lithium tetrahydroborate (F-43m)
functional: DFT (PBE)
mass density: 0.76 g/cm³
ΔE vs. competing phases: 68 meV atom⁻¹
cohesive energy of the solid: 3.09 eV atom⁻¹
expt.: LiBH4 (phase not stated): density = 0.66 g/cm³ (298 K, orthorhombic)

SrVMnB6 (Imm2)
functional: DFT (r2SCAN)
volume per atom: 9.8 A^3/atom

Ag5In2O6 (P-31m)
functional: DFT (r2SCAN)
mass density: 7.82 g/cm³
cohesive energy of the solid: 3.58 eV atom⁻¹
N(E_F): 0.45 per eV per atom

(H3O)NaH3IO6 (R3)
functional: r²SCAN+rVV10
volume per atom: 9.1 A^3/atom